First-principles data

In₆NiCo₅ (No. 65) by PBEsol+DMFT -> largest local d moment surviving at long times in the paramagnet 0.479 μ_B, maximum instantaneous local moment of a d shell 1.434 μ_B, quasiparticle mass enhancement factor m*/m_b 1.894
Co₂MgCaSi₂ (No. 164) by PBEsol+DMFT -> largest local d moment surviving at long times in the paramagnet 0.194 μ_B, maximum instantaneous local moment of a d shell 1.337 μ_B, quasiparticle mass enhancement factor m*/m_b 1.349